Computed values

Task: estimate the PBEsol result for the (112̄0) surface plane of Sc₄Ir₃Ag in R3̄m, #166 (4.6 Å thick film).
Answer: surface energy γ 1.56 J/m²